Simulation summary

## S$_2$Sc$_3$Si (space group Immm)
DFT (r2SCAN) results
plasma frequency: 4.2 eV
rms electron speed at E$_F$: 0.66 ×10⁶ m/s
Fermi-level density of states g(E$_F$) summed over spin: 0.29 per eV per atom
electron–phonon coupling constant λ: 0.23
electron–phonon transport coupling constant λ$_{tr}$: 0.28
λ$_{tr}$-weighted median phonon energy: 27 meV

## A15 Mo3Pt (space group Pm-3n)
PBEsol + SOC results
plasma frequency: 4.6 eV
rms electron speed at E$_F$: 0.35 ×10⁶ m/s
logarithmic moment ω$_{ln}$ of the Eliashberg function: 12 meV
ħω̄_2: 16 meV
product λ⟨ω²⟩ of electron-phonon coupling strength and mean-square phonon energy: 270 meV²
λ-weighted median phonon energy: 12 meV